Computed values

LAK on r2SCAN geometries gives an In atom (bonded to 6 O; 3.62 Å from the defect) at interstitial H (charge -1; as H on metal; nearest metals Zn at 1.7 Å, Zn at 1.7 Å, In at 2.6 Å, Ga at 3.3 Å and Zn at 3.3 Å) in amorphous InGaZnO4 (remark: such values missed their lab check, which had only other elements; a learned potential made the glass; usually not the lowest form at this charge) a quadrupole coupling C_Q of ¹¹⁵In of 107 MHz. r2SCAN with semicore states gives an In atom (bonded to 6 O at 2.08 to 2.34 Å) (the higher in coupling of 2 such) in amorphous In-Ga oxide (In:Ga = 3:1) (defect-free, quenched sample 4) (remark: such values missed their lab check, which had only other elements; a learned potential made the glass) a quadrupole coupling C_Q of ¹¹⁵In of 166 MHz. LAK on r2SCAN geometries gives an In atom (with a share of the trapped electrons; neighbours O at 2.11, 2.13 and 2.17 Å; nearest metal In at 2.80 Å; 3.19 Å from the defect) at an O vacancy holding one H (charge -1; as H on metal; the missing O was bonded to 1 In, 1 Ga and 2 Zn; nearest metals Zn at 1.9 Å, Ga at 1.9 Å, Zn at 2.4 Å, In at 3.2 Å and Ga at 3.4 Å) in amorphous In-Ga-Zn oxide (In:Ga:Zn = 3:1:2) (remark: such values missed their lab check, which had only other elements; a learned potential made the glass; it may ionize in a larger cell; metals trap two of the electrons, and in HSE06 such forms are almost never as stable as charge +1) a quadrupole coupling C_Q of ¹¹⁵In of 354 MHz and a field-gradient asymmetry η of 0.21. LAK on r2SCAN geometries predicts that an In atom (bonded to 5 O; 3.55 Å from the defect) at interstitial H (charge -1; as a hydroxyl; nearest metals Zn at 2.5 Å, In at 2.8 Å, In at 2.8 Å, Ga at 3.0 Å and Ga at 3.1 Å) in amorphous multicomponent oxide with In, Ga and Zn cations in a mole ratio of 4:1:1 (remark: such values missed their lab check, which had only other elements; a learned potential made the glass; it may ionize in a larger cell; metals trap two of the electrons, and in HSE06 such forms are almost never as stable as charge +1) has a quadrupole coupling C_Q of ¹¹⁵In of -231 MHz. LAK on r2SCAN geometries gives an In atom (bonded to 6 O at 2.09 to 2.44 Å) in amorphous multicomponent oxide with In, Ga and Zn cations in a mole ratio of 5:1:6 (sample 2, generated by quenching, no defect introduced) (remark: such values missed their lab check, which had only other elements; a learned potential made the glass; the sign means little, as η is near 1) a quadrupole coupling C_Q of ¹¹⁵In of 220 MHz. HSE06 on r2SCAN geometries gives an In atom (bonded to 5 O at 2.08 to 2.19 Å) (the lower in coupling of 2 such) in amorphous multicomponent oxide with In, Ga and Zn cations in a mole ratio of 10:1:1 (sample 4, generated by quenching, no defect introduced) (remark: such values missed their lab check, which had only other elements; a learned potential made the glass; the sign means little, as η is near 1) a quadrupole coupling C_Q of ¹¹⁵In of 200 MHz. r²SCAN gives an In atom (neighbours O at 2.14, 2.16, 2.17, 2.25, 2.25 and 2.29 Å; nearest metal In at 3.08 Å; 2.72 Å from the defect) at interstitial H (charge +1; as a hydroxyl; nearest metals In at 2.6 Å, In at 2.7 Å, In at 2.7 Å, In at 2.8 Å and In at 3.0 Å) in amorphous In-Zn oxide (In:Zn = 5:1) (remark: such values missed their lab check, which had only other elements; a learned potential made the glass) a quadrupole coupling C_Q of ¹¹⁵In of 132 MHz and a field-gradient asymmetry η of 0.77. LAK on r2SCAN geometries predicts that an In atom (bonded to 5 O and 1 H; to 5 O without the defect; 1.88 Å from the defect) at interstitial H (charge -1; as H on metal; nearest metals In at 1.9 Å, In at 1.9 Å, Ga at 2.7 Å, Ga at 2.8 Å and Ga at 3.3 Å) in amorphous In-Ga-O with In:Ga = 1:2 (remark: such values missed their lab check, which had only other elements; a learned potential made the glass; usually not the lowest form at this charge) has a quadrupole coupling C_Q of ¹¹⁵In of 225 MHz. LAK on r2SCAN geometries gives an In atom (bonded to 5 O and 1 H; to 6 O without the defect; 2.25 Å from the defect) at an O vacancy holding two H (charge +2; as one H on metal and a hydroxyl; the missing O was bonded to 4 In; nearest metals In at 2.0 Å, In at 2.3 Å, In at 2.4 Å, In at 3.0 Å and In at 3.7 Å) in In₂O₃ in the amorphous phase (remark: such values missed their lab check, which had only other elements; a learned potential made the glass; the sign means little, as η is near 1) a quadrupole coupling C_Q of ¹¹⁵In of -256 MHz. HSE06 on r2SCAN geometries gives an In atom (bonded to 6 O; 3.49 Å from the defect) at interstitial H (charge -1; as H on metal; nearest metals In at 1.9 Å, In at 2.1 Å, Ga at 2.2 Å, Zn at 3.0 Å and Zn at 3.1 Å) in amorphous In-Ga-Zn oxide (In:Ga:Zn = 5:1:3) (remark: such values missed their lab check, which had only other elements; a learned potential made the glass; usually not the lowest form at this charge) a quadrupole coupling C_Q of ¹¹⁵In of -134 MHz. r²SCAN gives an In atom (bonded to 5 O at 2.06 to 2.44 Å) in amorphous multicomponent oxide with In, Ga and Zn cations in a mole ratio of 3:2:1 (sample 2, generated by quenching, no defect introduced) (remark: such values missed their lab check, which had only other elements; a learned potential made the glass; the sign means little, as η is near 1) a quadrupole coupling C_Q of ¹¹⁵In of 205 MHz and a field-gradient asymmetry η of 0.93. r²SCAN predicts that an In atom (bonded to 6 O; 3.45 Å from the defect) at an O vacancy holding two H (charge 0; as two H on metals; the missing O was bonded to 3 In; nearest metals In at 2.1 Å, In at 2.1 Å, In at 2.1 Å, Ga at 3.2 Å and Zn at 3.7 Å) in amorphous In-Ga-Zn oxide (In:Ga:Zn = 1:2:1) (remark: such values missed their lab check, which had only other elements; a learned potential made the glass) has a quadrupole coupling C_Q of ¹¹⁵In of 160 MHz and a field-gradient asymmetry η of 0.49. r²SCAN predicts that an In atom (bonded to 5 O; 3.55 Å from the defect) at interstitial H (charge -1; as H on metal; nearest metals Ga at 1.6 Å, Ga at 2.1 Å, Ga at 3.1 Å, In at 3.2 Å and In at 3.2 Å) in amorphous In-Ga-Zn oxide (In:Ga:Zn = 3:1:1) (remark: such values missed their lab check, which had only other elements; a learned potential made the glass; usually not the lowest form at this charge) has a quadrupole coupling C_Q of ¹¹⁵In of -194 MHz and a field-gradient asymmetry η of 0.86. HSE06 on r2SCAN geometries gives an In atom (bonded to 5 O at 2.06 to 2.45 Å) in amorphous In-Ga-O with In:Ga = 2:1 (sample 1, generated by quenching, no defect introduced) (remark: such values missed their lab check, which had only other elements; a learned potential made the glass) a quadrupole coupling C_Q of ¹¹⁵In of 277 MHz. LAK on r2SCAN geometries gives an In atom (bonded to 6 O at 2.14 to 2.28 Å) in amorphous multicomponent oxide with In, Ga and Zn cations in a mole ratio of 4:2:3 (sample 2, generated by quenching, no defect introduced) (remark: such values missed their lab check, which had only other elements; a learned potential made the glass) a quadrupole coupling C_Q of ¹¹⁵In of 88 MHz. r²SCAN predicts that an In atom (bonded to 5 O; 3.34 Å from the defect) at interstitial H (charge -1; as H on metal; nearest metals Ga at 1.7 Å, In at 2.0 Å, Ga at 3.3 Å, In at 3.3 Å and In at 3.4 Å) in amorphous In-Ga-O with In:Ga = 1:1 (remark: such values missed their lab check, which had only other elements; a learned potential made the glass; usually not the lowest form at this charge) has a quadrupole coupling C_Q of ¹¹⁵In of -227 MHz and a field-gradient asymmetry η of 0.30. HSE06 on r2SCAN geometries predicts that an In atom (bonded to 5 O; 3.87 Å from the defect) at an O vacancy (charge 0; the missing O was bonded to 1 Ga and 3 Zn; nearest metals Zn at 1.5 Å, Ga at 1.5 Å, Zn at 2.0 Å, Zn at 2.3 Å and Zn at 3.4 Å) in amorphous In-Ga-Zn oxide (In:Ga:Zn = 1:3:6) (remark: such values missed their lab check, which had only other elements; a learned potential made the glass) has a quadrupole coupling C_Q of ¹¹⁵In of 183 MHz. LAK on r2SCAN geometries predicts that an In atom (bonded to 5 O; 2.50 Å from the defect) at an O vacancy holding one H (charge +1; as H on metal; the missing O was bonded to 3 In and 1 Ga; nearest metals Ga at 1.8 Å, In at 2.4 Å, In at 2.5 Å, In at 2.5 Å and Ga at 3.6 Å) in amorphous multicomponent oxide with In, Ga and Zn cations in a mole ratio of 2:1:2 (remark: such values missed their lab check, which had only other elements; a learned potential made the glass) has a quadrupole coupling C_Q of ¹¹⁵In of -260 MHz. HSE06 on r2SCAN geometries gives an In atom (bonded to 6 O; 3.34 Å from the defect) at interstitial H (charge +1; as a hydroxyl; nearest metals Zn at 2.5 Å, Zn at 2.6 Å, Ga at 2.7 Å, In at 2.7 Å and In at 2.9 Å) in amorphous multicomponent oxide with In, Ga and Zn cations in a mole ratio of 2:2:1 (remark: such values missed their lab check, which had only other elements; a learned potential made the glass) a quadrupole coupling C_Q of ¹¹⁵In of 120 MHz. HSE06 on r2SCAN geometries gives an In atom (bonded to 4 O at 2.04 to 2.16 Å) in amorphous multicomponent oxide with In, Ga and Zn cations in a mole ratio of 2:1:1 (sample 3, generated by quenching, no defect introduced) (remark: such values missed their lab check, which had only other elements; a learned potential made the glass; the sign means little, as η is near 1) a quadrupole coupling C_Q of ¹¹⁵In of -277 MHz. LAK on r2SCAN geometries gives an In atom (bonded to 5 O; 3.65 Å from the defect) at interstitial H (charge +1; as a hydroxyl; nearest metals Zn at 2.2 Å, Zn at 2.4 Å, Ga at 2.4 Å, Zn at 2.5 Å and Zn at 2.5 Å) in amorphous multicomponent oxide with In, Ga and Zn cations in a mole ratio of 1:3:2 (remark: such values missed their lab check, which had only other elements; a learned potential made the glass) a quadrupole coupling C_Q of ¹¹⁵In of -162 MHz. HSE06 on r2SCAN geometries gives an In atom (bonded to 5 O; to 6 O without the defect; 3.01 Å from the defect) at interstitial H (charge +1; as a hydroxyl; nearest metals Ga at 2.4 Å, Zn at 2.6 Å, Zn at 2.8 Å, Ga at 2.8 Å and In at 3.0 Å) in amorphous multicomponent oxide with In, Ga and Zn cations in a mole ratio of 1:1:2 (remark: such values missed their lab check, which had only other elements; a learned potential made the glass) a quadrupole coupling C_Q of ¹¹⁵In of 333 MHz.